Calculated properties

NiAs-type chromium antimonide (10-10) surface in P6_3/mmc, slab thickness = 10.4 Å by GGA-PBE -> γ_surf 0.90 J/m2
Ruddlesden-Popper Ba2SnO4 in I4/mmm, (001) surface, 13.2 Å film by rigid-ion Morse (force field) -> γ_surf 0.62 J/m2
wurtzite gallium(III) nitride (10-10) surface in P6_3mc, slab thickness = 8.3 Å by GGA-PBE -> γ_surf 1.60 J/m2
trigonal HgCdSTe (11-20) surface in P3m1, slab thickness = 6.7 Å by PET-MAD-S 1.6+D3(BJ) (machine-learned potential) -> γ_surf 0.30 J/m2
rhombohedral ordered PbS0.6Se0.4 (11-20) surface in R-3m, slab thickness = 6.3 Å by PET-OMat-S (machine-learned potential) -> γ_surf 0.50 J/m2
CsCl-type RuHf (1 1 0) surface, slab thickness = 6.8 Å by revPBE (remark: doubtful: it includes the strain energy of another functional's geometry) -> γ_surf 2.16 J/m2
SnPb2CGe2 in I-4m2, (100) surface, 4.2 Å film by GGA-PBE (remark: doubtful: it includes the strain energy of another functional's geometry) -> γ_surf 0.43 J/m2
antifluorite Mg2Sn in Fm-3m, (111) surface, 7.8 Å film by PBEsol+D3(BJ) (remark: doubtful: it includes the strain energy of another functional's geometry) -> γ_surf 0.74 J/m2
tetragonal Ti2HfN2O (1 1 0) surface in I4mm, slab thickness = 6.5 Å by revPBE (remark: doubtful: it includes the strain energy of another functional's geometry) -> γ_surf 1.00 J/m2
trigonal Zn3MgS2Se2 (11-20) surface in P3m1, slab thickness = 4.0 Å by r2SCAN+D3(BJ)-ATM (remark: doubtful: it includes the strain energy of another functional's geometry) -> γ_surf 0.45 J/m2
tetragonal iridium dioxide (0 0 1) surface in P4_2/mnm, slab thickness = 8.0 Å by rVV10 (remark: doubtful: it includes the strain energy of another functional's geometry) -> γ_surf 2.75 J/m2
trigonal Ga3PAsSb (11-20) surface in P3m1, slab thickness = 4.1 Å by PET-OMat-S (machine-learned potential) -> γ_surf 0.39 J/m2
orthorhombic lead difluoride (0 1 0) surface, slab thickness = 7.7 Å by PBE+rVV10L (remark: doubtful: it includes the strain energy of another functional's geometry) -> γ_surf 0.37 J/m2
tetragonal BiCuOTe (1 0 0) surface in P4/nmm, slab thickness = 8.0 Å by MACE-MPA-0 (machine-learned potential) -> γ_surf 0.26 J/m2
Ga3As2Sb in Imm2, (100) surface, 4.1 Å film by GGA-PBE (remark: doubtful: it includes the strain energy of another functional's geometry) -> γ_surf 0.41 J/m2
fluorite-type platinum dialuminide (1 1 1) surface, slab thickness = 6.8 Å by PW91 (remark: doubtful: it includes the strain energy of another functional's geometry) -> γ_surf 1.18 J/m2
Ga2BAsSb2 in Imm2, (100) surface, 7.9 Å film by LDA -> γ_surf 0.58 J/m2
rhombohedral B2AsSb (11-20) surface in R3m, slab thickness = 5.3 Å by LDA -> γ_surf 1.54 J/m2
monoclinic NiPdSi2 (1 0 0) surface in P2_1, slab thickness = 4.5 Å by GGA-PBEsol -> γ_surf 1.00 J/m2
Pt2GeSi in P4mm, (110) surface, 4.9 Å film by MACE-MPA-0 (machine-learned potential) -> γ_surf 0.61 J/m2
rhombohedral bismuth (10-11) surface, slab thickness = 7.6 Å by r²SCAN (remark: doubtful: it includes the strain energy of another functional's geometry) -> γ_surf 0.29 J/m2 [experiment: Bi (phase not stated): mean surface energy 0.55 J/m² (523 K, approximate value)]
tetragonal Cu2TiHfGe2 (1 0 0) surface in I4mm, slab thickness = 5.5 Å by PET-OMat-S (machine-learned potential) -> γ_surf 1.85 J/m2
tetragonal In4CuAg (1 0 0) surface in I422, slab thickness = 10.3 Å by MACE-MPA-0 (machine-learned potential) -> γ_surf 0.49 J/m2
tetragonal SnSi2CGe2 (1 0 0) surface in I-4m2, slab thickness = 3.7 Å by GGA-PBEsol -> γ_surf 0.64 J/m2